DFT results

[HSE] MgCd3Te4 (P-43m), interstitial Te (remark: further charges may be stable): ε(2+/0) − Ev = 0.34 eV, Ec − ε(2+/0) = 1.66 eV
[HSE] BaAgP0.233Sb0.767 (P6_3/mmc), random mixed crystal: calculated direct band gap = 1.11 eV, calculated bandgap bowing coefficient b = -0.10 eV
[r²SCAN+U on a learned potential's paths] pyrochlore Mn2Sc2O7, diffusion of interstitial scandium, ion charge: 3, path: the easiest: activation barrier for hopping = 1.50 eV
[r²SCAN] V3Si0.75Sb0.25 (Pm-3n), random alloy: energy of mixing = 6.8 meV atom⁻¹, alloy interaction parameter = 0.145 eV per shared site, net spin magnetic moment per atom = 0.00 μ_B/atom, density ρ = 6.37 g/cm3, V/V_Vegard − 1 = 0.3 %
[HSE] MgHfN2 (R-3m), (10-14) facet, MgHfN2 termination above MgHfN2, from the bulk band edges: electron affinity (EA) = 2.51 eV
[HSE] Ba6PtRu2O12Cl2 (P-3m1), (01-11) facet, O termination above Ba and BaO2Cl, from the bulk band edges: electron affinity (EA) = 2.02 eV
[r²SCAN on a learned potential's paths] HfAl4C4 (P-3m1), Al migration by the vacancy mechanism, path: the easiest: activation barrier for hopping = 1.33 eV
[HSE] Cu2CdSi0.75Ge0.25S4 (Pmn2_1), random mixed crystal: calculated electronic band gap Eg with SOC included = 2.12 eV, calculated bandgap bowing coefficient b = 0.20 eV
[CCSD(T) embedded in RPA+] 4H-SiC, diffusion of interstitial calcium, charge state +2 (remark: this method missed its lab check): hopping barrier within the (0 0 1) plane = 2.83 eV
[r²SCAN] BaCu2Se2 (Pnma), Ba_Cu–Cu_Ba double antisite, charge: 0 (remark: ends as another defect, in which an exchanged atom lies far from the site that it was given): energy cost of swapping two nearby atoms = 3.46 eV
[r²SCAN with HSE06 band edges] Na3Sn2ClF6 (R-3c), O_F, in the growth that favours it most (remark: further charges may be stable): formation energy for EF in the middle of the band gap = 1.72 eV
[r²SCAN with HSE06 band edges] BaSi6ON8 (Imm2), C_N, site 4d at 0 0.31 0.81 (remark: further charges may be stable): ε(0/-) − Ev = 1.81 eV, Ec − ε(0/-) = 3.81 eV
[r²SCAN+U] SrV4O10 (P-1): hull distance = 0.0 meV atom⁻¹, density ρ = 3.89 g/cm3
[HSE] zinc-blende SiGe (F-43m), As on Si's site next to a vacancy of Ge, an ordered alloy (remark: As_Si–v_Ge(+1) can rearrange into a lower defect; As_Si–v_Ge(0) can rearrange into a lower defect; at or just beyond a band edge in HSE06): ε(+/0) − Ev = -0.01 eV, Ec − ε(+/0) = 1.11 eV
[HSE] PtP2S6 (C2): calculated band gap of the monolayer = 2.15 eV
[r²SCAN] HfGeSe (P4/nmm): nearest-neighbour Ge–Ge distance = 2.62 angstrom, minimum Hf–Se interatomic distance = 2.80 angstrom
[HSE] m-HfO2, F_O–N_i pair (remark: F_O–N_i(-2) can rearrange into a lower defect; F_O–N_i can rearrange into a lower defect; shallow levels aren't counted): minimum stable defect charge q = -2 e
[r²SCAN+U+rVV10] VOBr2 (Immm): exfoliation energy per unit area = 16.3 meV/Å², exfoliation energy = 53 meV atom⁻¹, ionization potential of the 2D sheet = 6.79 eV, electron affinity of the monolayer = 6.44 eV, monolayer total magnetic moment = 1 μB per formula unit
[r²SCAN] BaAg2S2 (P-3m1), (10-12) facet, S termination above Ag, from the bulk band edges: ionisation energy = 4.67 eV
[HSE] In2Te2Se (Cc), (010) surface, ending in TeSe over In, from the bulk band edges: ionisation energy = 5.68 eV
[r²SCAN] Sc4GeTe3 (Cmmm), (201) facet, Sc termination above Sc2GeTe3: direction-averaged surface stress (tensile positive) = 1.5 N/m
[r²SCAN] AlB2-type GdB2, (10-11) facet, B termination above Gd: vacuum work function = 2.98 eV
[r²SCAN] Ni8GeSi7 (P-1), (01-1) surface, ending in Si over Ni, Si and Ni: vacuum work function = 4.77 eV
[HSE] Mg14CdZnO16 (Pmmm), (010) facet, Mg4O4 termination above Mg3ZnO4, from the bulk band edges: ionisation energy = 4.70 eV